DFT results

zirconium trisulphide (space group P21/m) by r2SCAN+D3(BJ) -> softest optical mode frequency at q = 0 (negative if unstable) 83.35 cm-1
Y2Pt2In (space group Immm) by DFT (PBEsol) -> softest optical mode frequency at q = 0 (negative if unstable) 69.71 cm-1
Sn4O5 (space group I4/m) by DFT (PBEsol) -> softest optical mode frequency at q = 0 (negative if unstable) -272.1 cm-1
NaGaAs (space group C2/m), at 6 GPa by BLYP+D3(BJ) -> softest optical mode frequency at q = 0 (negative if unstable) 85.74 cm-1
MoPt2-type VPt2, -1% biaxial strain in the (001) plane by DFT (PBEsol) -> softest optical mode frequency at q = 0 (negative if unstable) 113.9 cm-1
ordered Rb0.5K0.5BrF (space group Cmcm), +3% biaxial strain in the (100) plane, other dimensions held by DFT (PBEsol) -> softest optical mode frequency at q = 0 (negative if unstable) 33.92 cm-1, average high-frequency dielectric constant 2.749, n_avg (long-wavelength limit, mean over directions) 1.658
1T-niobium(IV) selenide, at 8 GPa by rVV10 -> softest optical mode frequency at q = 0 (negative if unstable) 154.1 cm-1
Pd3In (space group Pm-3m), +1.5% biaxial strain in the (111) plane, other dimensions held by r2SCAN meta-GGA -> softest optical mode frequency at q = 0 (negative if unstable) 108.4 cm-1
RbNaTeCl6 (space group P312), on the lattice of RbNaTeBr6 by r2SCAN meta-GGA -> softest optical mode frequency at q = 0 (negative if unstable) 27.11 cm-1, average high-frequency dielectric constant 2.491, n_avg (long-wavelength limit, mean over directions) 1.578, birefringence n∥ − n⊥ relative to the optic axis -0.072
ordered Sr0.5Ca0.5La2InN (space group I4/mmm) by CHGNet 0.3.0 (machine-learned potential) -> softest optical mode frequency at q = 0 (negative if unstable) -300.0 cm-1
Ti2FeIr2PdAl2 (space group P-4m2), -1% biaxial strain in the (001) plane by DFT (PBEsol) -> softest optical mode frequency at q = 0 (negative if unstable) 103.2 cm-1
Mg6SnO8 (space group Fm-3m) by MACE-MPA-0 (machine-learned potential) -> softest optical mode frequency at q = 0 (negative if unstable) 149.8 cm-1
OsAsSb (space group Pmn21) by PET-OMat-S+D3(BJ) (machine-learned potential) -> softest optical mode frequency at q = 0 (negative if unstable) 101.9 cm-1, direction-averaged lattice contribution to the thermal conductivity at 300 K 25.64 W m⁻¹ K⁻¹, mean κ_lat of the monoisotopic crystal at T = 300 K 26.13 W m⁻¹ K⁻¹
Sr4NiAu (space group P4/mmm) by r2SCAN meta-GGA -> softest optical mode frequency at q = 0 (negative if unstable) 21.30 cm-1
BeHgSi2P4 (space group I-4) by PET-MAD-S 1.6 (machine-learned potential) -> softest optical mode frequency at q = 0 (negative if unstable) 85.66 cm-1, direction-averaged lattice contribution to the thermal conductivity at 300 K 14.00 W m⁻¹ K⁻¹, lattice thermal conductivity perpendicular to the c axis at 300 K 14.66 W m⁻¹ K⁻¹, lattice thermal conductivity in the c direction at 300 K 12.70 W m⁻¹ K⁻¹, mean κ_lat of the monoisotopic crystal at T = 300 K 14.19 W m⁻¹ K⁻¹
ordered Mg0.25Hg0.75S0.5Te0.5 (space group R3m) by vdW-DF2 -> softest optical mode frequency at q = 0 (negative if unstable) 16.55 cm-1